FeCo [P4/mmm, no. 123], at the lattice parameters of CoPt by PBEsol → Drude plasma energy ħω_p along the c axis 6.095 eV, orientation-averaged ρλ product 6.253 10⁻¹⁶ Ω m², basal-plane ρλ 5.814 10⁻¹⁶ Ω m², bulk resistivity × MFP, c direction 7.366 10⁻¹⁶ Ω m²
Ni2PtPd [P4mm, no. 99] by PBE → Drude plasma energy ħω_p along the c axis 5.158 eV, orientation-averaged ρλ product 6.792 10⁻¹⁶ Ω m², basal-plane ρλ 6.098 10⁻¹⁶ Ω m², bulk resistivity × MFP, c direction 8.793 10⁻¹⁶ Ω m²
PdPtNi [P3m1], on the lattice of CoPtNi by PBEsol → Drude plasma energy ħω_p along the c axis 6.977 eV, orientation-averaged ρλ product 4.447 10⁻¹⁶ Ω m², basal-plane ρλ 4.253 10⁻¹⁶ Ω m², bulk resistivity × MFP, c direction 4.891 10⁻¹⁶ Ω m²
Co3Cu [I4/mmm] by PBE → Drude plasma energy ħω_p along the c axis 6.381 eV, orientation-averaged ρλ product 6.373 10⁻¹⁶ Ω m², basal-plane ρλ 6.462 10⁻¹⁶ Ω m², bulk resistivity × MFP, c direction 6.201 10⁻¹⁶ Ω m²
NiCo2Rh [P4/mmm, no. 123] by PBEsol → Drude plasma energy ħω_p along the c axis 5.456 eV, orientation-averaged ρλ product 5.311 10⁻¹⁶ Ω m², basal-plane ρλ 4.758 10⁻¹⁶ Ω m², bulk resistivity × MFP, c direction 6.920 10⁻¹⁶ Ω m²
PdNi3 [P-6m2, no. 187] by PBE → Drude plasma energy ħω_p along the c axis 5.662 eV, orientation-averaged ρλ product 5.257 10⁻¹⁶ Ω m², basal-plane ρλ 5.184 10⁻¹⁶ Ω m², bulk resistivity × MFP, c direction 5.410 10⁻¹⁶ Ω m²
CoRuNbTi [P4mm, no. 99] by PBE → Drude plasma energy ħω_p along the c axis 3.772 eV, orientation-averaged ρλ product 12.14 10⁻¹⁶ Ω m², basal-plane ρλ 11.34 10⁻¹⁶ Ω m², bulk resistivity × MFP, c direction 14.13 10⁻¹⁶ Ω m²
NiFe [P4/mmm, no. 123], at the lattice parameters of FePd by PBE → Drude plasma energy ħω_p along the c axis 6.053 eV, orientation-averaged ρλ product 7.453 10⁻¹⁶ Ω m², basal-plane ρλ 7.100 10⁻¹⁶ Ω m², bulk resistivity × MFP, c direction 8.278 10⁻¹⁶ Ω m²
HfCrNbN3 [I4mm] by PBE (remark: doubtful) → Drude plasma energy ħω_p along the c axis 2.148 eV, bulk resistivity × MFP, c direction 48.62 10⁻¹⁶ Ω m²
CrNbCN [R3m] by PBE → Drude plasma energy ħω_p along the c axis 3.129 eV, orientation-averaged ρλ product 14.99 10⁻¹⁶ Ω m², basal-plane ρλ 12.56 10⁻¹⁶ Ω m², bulk resistivity × MFP, c direction 24.45 10⁻¹⁶ Ω m²
AlCoRhTi [P4mm, no. 99] by PBE (remark: doubtful) → Drude plasma energy ħω_p along the c axis 2.133 eV
Nb2TaCN2 [P-6m2, no. 187] by PBEsol (remark: doubtful) → Drude plasma energy ħω_p along the c axis 1.845 eV
NiPt [R-3m, no. 166], at the lattice parameters of PtCu by PBEsol → Drude plasma energy ħω_p along the c axis 5.865 eV, orientation-averaged ρλ product 5.076 10⁻¹⁶ Ω m², basal-plane ρλ 4.713 10⁻¹⁶ Ω m², bulk resistivity × MFP, c direction 5.999 10⁻¹⁶ Ω m²
Al3NiRhIr [P4mm, no. 99] by PBEsol (remark: doubtful) → Drude plasma energy ħω_p along the c axis 4.573 eV, bulk resistivity × MFP, c direction 10.66 10⁻¹⁶ Ω m²
VAgTe2 [R-3m, no. 166], at the lattice parameters of AgSbTe2 by PBEsol → Drude plasma energy ħω_p along the c axis 1.822 eV, orientation-averaged ρλ product 24.64 10⁻¹⁶ Ω m², basal-plane ρλ 20.66 10⁻¹⁶ Ω m², bulk resistivity × MFP, c direction 40.15 10⁻¹⁶ Ω m²
TiCrC [P3m1] by PBE → Drude plasma energy ħω_p along the c axis 2.141 eV, orientation-averaged ρλ product 13.56 10⁻¹⁶ Ω m², basal-plane ρλ 11.80 10⁻¹⁶ Ω m², bulk resistivity × MFP, c direction 19.28 10⁻¹⁶ Ω m²
NiPtRu2 [P3m1, no. 156] by PBE (remark: doubtful) → Drude plasma energy ħω_p along the c axis 5.375 eV
FeCo2Pd [P4/mmm], on the lattice of FeCo2Ni by PBEsol → Drude plasma energy ħω_p along the c axis 6.542 eV, orientation-averaged ρλ product 6.412 10⁻¹⁶ Ω m², basal-plane ρλ 6.382 10⁻¹⁶ Ω m², bulk resistivity × MFP, c direction 6.474 10⁻¹⁶ Ω m²
VNb2CN2 [P-6m2], on the lattice of TaNb2CN2 by PBEsol (remark: doubtful) → Drude plasma energy ħω_p along the c axis 1.476 eV
NiPd [P-6m2] by PBEsol → Drude plasma energy ħω_p along the c axis 6.059 eV, orientation-averaged ρλ product 5.316 10⁻¹⁶ Ω m², basal-plane ρλ 5.708 10⁻¹⁶ Ω m², bulk resistivity × MFP, c direction 4.674 10⁻¹⁶ Ω m², VRH Poisson's ratio 0.358, longitudinal acoustic velocity (polycrystalline average) 5.210 km/s
D022 VPd3 [I4/mmm], on the lattice of TaPd3 by PBEsol → Drude plasma energy ħω_p along the c axis 3.396 eV, orientation-averaged ρλ product 10.98 10⁻¹⁶ Ω m², basal-plane ρλ 9.248 10⁻¹⁶ Ω m², bulk resistivity × MFP, c direction 17.59 10⁻¹⁶ Ω m²
Ni2PtCo [P4mm, no. 99] by PBE → Drude plasma energy ħω_p along the c axis 5.170 eV, orientation-averaged ρλ product 5.926 10⁻¹⁶ Ω m², basal-plane ρλ 5.021 10⁻¹⁶ Ω m², bulk resistivity × MFP, c direction 9.270 10⁻¹⁶ Ω m²
NiPt2Fe [P4/mmm, no. 123], external pressure of 3 GPa by PBE → Drude plasma energy ħω_p along the c axis 5.688 eV, orientation-averaged ρλ product 8.281 10⁻¹⁶ Ω m², basal-plane ρλ 7.960 10⁻¹⁶ Ω m², bulk resistivity × MFP, c direction 9.008 10⁻¹⁶ Ω m²
MnFe2Pd [P-6m2] by PBE (remark: doubtful) → Drude plasma energy ħω_p along the c axis 3.829 eV, orientation-averaged ρλ product 6.871 10⁻¹⁶ Ω m², basal-plane ρλ 6.213 10⁻¹⁶ Ω m², bulk resistivity × MFP, c direction 8.717 10⁻¹⁶ Ω m²